Computed values

Q: What does HISS give for the (100) Ga2AlNP2 surface (space group I-4m2) (5.5 Å film)?
A: The calculated smallest valence-to-conduction band gap at the same k-point is 1.711 eV.